compound	symmetry	theory	E_f [eV per atom]
tetragonal LaAuPb2	No. 129	r2SCAN meta-GGA	-0.58
tetragonal CsBrCl4	No. 140	r2SCAN+rVV10	-0.86